Computed values

According to SCAN, Ag₅InSn₂ (Pmm2) has an electronic DOS in a window of about ±0.2 eV centered on the Fermi energy of 0.255 states/eV per atom.
According to DFT (r2SCAN), InSn₃ (Fm-3m) (+0.8% uniaxial strain along [111]) has an a-axis lattice constant of 7.582 angstrom, a crystal density of 7.177 g/cc, a mean nearest-neighbour (NN) spacing of 3.273 angstrom, a distance from tin to the closest atom in its first coordination shell of 3.271 angstrom, a longest Sn–X distance (X = first-shell neighbor) of 3.319 angstrom and a ⟨ε_⊥⟩ of -0.418 %.
At the DFT-PBE level, Dy₂MnNi₂Si₅ (Ibam) (remark: 4f levels left out) shows a calculated band gap on the k-point mesh, which may exceed the true gap (0 if below 0.1 eV) of 0.00 eV.
According to PET-OMat-S (machine-learned potential), Mg₃CTe (Pm-3m) (+1.6% biaxial strain in the (001) plane) has a strain energy of 3.707 meV/atom and an average in-plane stress (σ_xx + σ_yy)/2 (tensile > 0) of 1.957 GPa.
At the DFT-PBE level, Rb2PtS2 (Immm) (-1.2% uniaxial strain along [100]) shows a lowest zone-centre optic mode frequency (negative when imaginary) of 53.61 cm⁻¹, a mean electronic dielectric constant ε_∞ of 5.258 and a direction-averaged n(0) of 2.293.
According to PET-OMat-S (machine-learned potential), Ru3Ir (P-3m1) (+2% biaxial strain in the (11-20) plane, other dimensions held) has a strain energy of 24.78 meV/atom and an average in-plane stress (σ_xx + σ_yy)/2 (tensile > 0) of 13.54 GPa.
According to PBE0@PBE, anatase-type zirconium dioxide has a calculated bandgap energy of 6.6 eV. Experimentally, ZrO2 (phase not stated) has a band gap of 5.8 eV (gate oxide).
According to PET-OMat-S (machine-learned potential), ordered Al₀.₂₅Sc₀.₇₅N (Pmmm) has a V/N of 11 Å³/atom.